DFT results

| compound | case | functional | remark | result |
|---|---|---|---|---|
| wurtzite AlN with Lu on 16.7% of the cation sites | (0001) film at +2% biaxial strain, one quasi-random Al40Lu8N48 cell, single domain | r2SCAN+rVV10 | not checked against measurements | piezoelectric constant e33 2.33 C/m²; piezoelectric constant e31 -0.62 C/m²; piezoelectric constant e15 -0.18 C/m²; piezoelectric constant e31,f of a clamped film -1.71 C/m² |
| wurtzite Al0.67Sc0.33N containing 16.7 at.% gallium relative to total cations | film orientation (0001), +1% biaxial strain, single quasi-random Al24Sc16Ga8N48 supercell, mono-domain | r2SCAN+rVV10 | not checked against measurements | piezoelectric constant e33 2.71 C/m²; piezoelectric constant e31 -0.68 C/m²; piezoelectric constant e15 -0.19 C/m²; piezoelectric constant e31,f of a clamped film -2.49 C/m² |
| La-substituted polar orthorhombic ZrO2 with La on 6.25% of cation sites and 1.56% of the O sites vacant to compensate it | ε_biax = -3%, (111) film, one Zr30La2O63 SQS, monodomain, axes: 1 long, 3 along P (P = 0 in fluorite) | r2SCAN+rVV10 | not checked against measurements | piezoelectric constant e33 -2.80 C/m²; piezoelectric constant e31 -0.55 C/m²; piezoelectric constant e32 -2.82 C/m²; piezoelectric constant e15 0.10 C/m²; piezoelectric constant e24 0.94 C/m² |
| HfO2 (polar orthorhombic, No. 29) doped with La and Nb on 6.25% and 6.25% of the cation sites respectively | ε_biax = 0%, (001) film, one Hf28La2Nb2O64 SQS, monodomain, axes: 1 long, 3 along P (P = 0 in fluorite) | PBEsol | not checked against measurements | piezoelectric constant e33 -1.51 C/m²; piezoelectric constant e31 -1.85 C/m²; piezoelectric constant e32 -1.44 C/m²; piezoelectric constant e15 -0.26 C/m²; piezoelectric constant e24 0.74 C/m² |
| HfO2 (Pca2₁) | ε_biax = 0%, (101) film, monodomain, axes: 1 long, 3 along P (P = 0 in fluorite) | LDA | not checked against measurements | piezoelectric constant e33 -1.47 C/m²; piezoelectric constant e31 -1.27 C/m²; piezoelectric constant e32 -1.36 C/m²; piezoelectric constant e15 -0.16 C/m²; piezoelectric constant e24 0.71 C/m² |
| HfO2 (polar orthorhombic, No. 29) doped with Al and Nb on 6.25% and 6.25% of the cation sites respectively | ε_biax = 0%, (001) film, one Hf28Al2Nb2O64 SQS, monodomain, axes: 1 long, 3 along P (P = 0 in fluorite) | LDA | not checked against measurements | piezoelectric constant e33 -1.53 C/m²; piezoelectric constant e31 -1.79 C/m²; piezoelectric constant e32 -1.54 C/m²; piezoelectric constant e15 -0.29 C/m²; piezoelectric constant e24 0.73 C/m² |
| wurtzite AlN containing 8.33 at.% yttrium relative to total cations | film orientation (0001), +1% biaxial strain, single quasi-random Al44Y4N48 supercell, mono-domain | r²SCAN | not checked against measurements | piezoelectric constant e33 1.85 C/m²; piezoelectric constant e31 -0.58 C/m²; piezoelectric constant e15 -0.25 C/m²; piezoelectric constant e31,f of a clamped film -1.24 C/m² |
| Hf0.5Zr0.5O2 (polar orthorhombic, No. 29) doped with Al and Ta on 6.25% and 6.25% of the cation sites respectively | ε_biax = -2%, (001) film, one Hf14Zr14Al2Ta2O64 SQS, monodomain, axes: 1 long, 3 along P (P = 0 in fluorite) | PBEsol | not checked against measurements | piezoelectric constant e33 -0.79 C/m²; piezoelectric constant e31 -1.26 C/m²; piezoelectric constant e32 -1.68 C/m²; piezoelectric constant e15 -0.25 C/m²; piezoelectric constant e24 0.65 C/m² |
| ZrO2 (polar orthorhombic, No. 29) doped with Sc and Nb on 3.12% and 3.12% of the cation sites respectively | σ = 0, Zr30ScNbO64 SQS (one configuration), monodomain, direction 1 = longest axis, direction 3 = +P defined from the fluorite structure | r2SCAN+rVV10 | not checked against measurements | piezoelectric constant e33 -1.66 C/m²; piezoelectric constant e31 -1.82 C/m²; piezoelectric constant e32 -1.95 C/m²; piezoelectric constant e15 -0.28 C/m²; piezoelectric constant e24 0.74 C/m² |
| wurtzite ZnO with Cd on 25% of the cation sites | (0001) film at +1% biaxial strain, one quasi-random Zn36Cd12O48 cell, single domain | r2SCAN+rVV10 | not checked against measurements | piezoelectric constant e33 1.61 C/m²; piezoelectric constant e31 -0.61 C/m²; piezoelectric constant e15 -0.50 C/m²; piezoelectric constant e31,f of a clamped film -1.68 C/m² |
| wurtzite Al0.75Sc0.25N with B on 8.33% of the cation sites | (0001) film at 0% biaxial strain, one quasi-random Al32Sc12B4N48 cell, single domain | LDA | not checked against measurements | piezoelectric constant e33 2.53 C/m²; piezoelectric constant e31 -0.61 C/m²; piezoelectric constant e15 -0.27 C/m²; piezoelectric constant e31,f of a clamped film -2.04 C/m² |
| polar orthorhombic (Pca21) Hf0.5Zr0.5O2 with Zn on 3.12% of the cation sites and compensating vacancies on 1.56% of the O sites | (111) film at 0% biaxial strain, one quasi-random Zr16Hf15ZnO63 cell, single domain, axis 1 the long one and 3 along the polarization as counted from fluorite | LDA | not checked against measurements | piezoelectric constant e33 -1.54 C/m²; piezoelectric constant e31 -1.19 C/m²; piezoelectric constant e32 -1.56 C/m²; piezoelectric constant e15 -0.15 C/m²; piezoelectric constant e24 0.70 C/m² |
| AlN (wurtzite), Ca content 8.33% and Ti content 8.33% of cation sites | film orientation (0001), 0% biaxial strain, single quasi-random Al40Ca4Ti4N48 supercell, mono-domain | r²SCAN | not checked against measurements | piezoelectric constant e33 1.62 C/m²; piezoelectric constant e31 -0.52 C/m²; piezoelectric constant e15 -0.30 C/m²; piezoelectric constant e31,f of a clamped film -1.15 C/m² |
| wurtzite AlN with Mg on 16.7% of the cation sites and Si on 16.7% of the cation sites | (0001) film at +3% biaxial strain, one quasi-random Al32Mg8Si8N48 cell, single domain | r²SCAN | not checked against measurements | piezoelectric constant e33 2.02 C/m²; piezoelectric constant e31 -0.38 C/m²; piezoelectric constant e15 -0.08 C/m²; piezoelectric constant e31,f of a clamped film -1.15 C/m² |
| ZrO2 (polar orthorhombic, No. 29) doped with Y and Ta on 6.25% and 6.25% of the cation sites respectively | ε_biax = -2%, (001) film, one Zr28Y2Ta2O64 SQS, monodomain, axes: 1 long, 3 along P (P = 0 in fluorite) | r2SCAN+rVV10 | not checked against measurements | piezoelectric constant e33 -1.03 C/m²; piezoelectric constant e31 -0.89 C/m²; piezoelectric constant e32 -1.91 C/m²; piezoelectric constant e15 -0.04 C/m²; piezoelectric constant e24 0.89 C/m² |
| Sm-substituted polar orthorhombic ZrO2 with Sm on 6.25% of cation sites and 1.56% of the O sites vacant to compensate it | σ = 0, Zr30Sm2O63 SQS (one configuration), monodomain, direction 1 = longest axis, direction 3 = +P defined from the fluorite structure | PBEsol | not checked against measurements | piezoelectric constant e33 -1.55 C/m²; piezoelectric constant e31 -1.28 C/m²; piezoelectric constant e32 -1.74 C/m²; piezoelectric constant e15 -0.21 C/m²; piezoelectric constant e24 0.75 C/m² |
| wurtzite AlN with Zn on 16.7% of the cation sites and Si on 16.7% of the cation sites | (0001) film at -2% biaxial strain, one quasi-random Al32Zn8Si8N48 cell, single domain | PBEsol | not checked against measurements | piezoelectric constant e33 0.94 C/m²; piezoelectric constant e31 -0.70 C/m²; piezoelectric constant e15 -0.48 C/m²; piezoelectric constant e31,f of a clamped film -0.95 C/m² |
| GaN (wurtzite), Mg content 8.33% and Ti content 8.33% of cation sites | film orientation (0001), +2% biaxial strain, single quasi-random Ga40Mg4Ti4N48 supercell, mono-domain | LDA | not checked against measurements | piezoelectric constant e33 1.41 C/m²; piezoelectric constant e31 -0.28 C/m²; piezoelectric constant e15 -0.18 C/m²; piezoelectric constant e31,f of a clamped film -0.75 C/m² |
| w-Ga0.75Sc0.25N with mutually compensating cation and nitrogen vacancies (4.17% and 4.17% of the respective sublattices) | cell and ions relaxed to zero stress, one Ga34Sc12N46 SQS cell, single ferroelectric domain | r2SCAN+rVV10 | not checked against measurements | piezoelectric constant e33 0.82 C/m²; piezoelectric constant e31 -0.88 C/m²; piezoelectric constant e15 -0.54 C/m²; piezoelectric constant e31,f of a clamped film -1.17 C/m² |
| wurtzite AlN containing 4.17 at.% dysprosium relative to total cations | cell and ions relaxed to zero stress, one Al46Dy2N48 SQS cell, single ferroelectric domain | PBEsol | not checked against measurements | piezoelectric constant e33 1.64 C/m²; piezoelectric constant e31 -0.65 C/m²; piezoelectric constant e15 -0.36 C/m²; piezoelectric constant e31,f of a clamped film -1.20 C/m² |
| HfO2 (polar orthorhombic, No. 29) doped with Si and Ce on 6.25% and 6.25% of the cation sites respectively | σ = 0, Hf28Si2Ce2O64 SQS (one configuration), monodomain, direction 1 = longest axis, direction 3 = +P defined from the fluorite structure | PBEsol | not checked against measurements | piezoelectric constant e33 -1.95 C/m²; piezoelectric constant e31 -1.90 C/m²; piezoelectric constant e32 -1.93 C/m²; piezoelectric constant e15 -0.26 C/m²; piezoelectric constant e24 0.76 C/m² |
| Sc-substituted polar orthorhombic Hf0.5Zr0.5O2 with Sc on 6.25% of cation sites and 1.56% of the O sites vacant to compensate it | ε_biax = +2%, (001) film, one Hf15Zr15Sc2O63 SQS, monodomain, axes: 1 long, 3 along P (P = 0 in fluorite) | PBEsol | not checked against measurements | piezoelectric constant e33 -1.88 C/m²; piezoelectric constant e31 -2.54 C/m²; piezoelectric constant e32 -1.75 C/m²; piezoelectric constant e15 -0.51 C/m²; piezoelectric constant e24 0.52 C/m² |
| Al0.67Sc0.33N (wurtzite), Zn content 8.33% and Si content 8.33% of cation sites | cell and ions relaxed to zero stress, one Al24Sc16Si4Zn4N48 SQS cell, single ferroelectric domain | LDA | not checked against measurements | piezoelectric constant e33 2.91 C/m²; piezoelectric constant e31 -0.79 C/m²; piezoelectric constant e15 -0.29 C/m²; piezoelectric constant e31,f of a clamped film -2.98 C/m² |
| Ba-substituted polar orthorhombic HfO2 with Ba on 3.12% of cation sites and 1.56% of the O sites vacant to compensate it | ε_biax = +1%, (001) film, one Hf31BaO63 SQS, monodomain, axes: 1 long, 3 along P (P = 0 in fluorite) | r²SCAN | not checked against measurements | piezoelectric constant e33 -1.66 C/m²; piezoelectric constant e31 -2.66 C/m²; piezoelectric constant e32 -1.83 C/m²; piezoelectric constant e15 -0.52 C/m²; piezoelectric constant e24 0.41 C/m² |